DFT results

[ωB97M-V//ωB97X-D3(BJ)] gas-phase dissociative ionization e⁻ + RhCp(CO)(PH3) → RhCp(CO) + PH3⁺ + 2 e⁻ (remark: not checked against measurements; a ground state's spin is unsure): thermochemical threshold at 0 K = 11.74 eV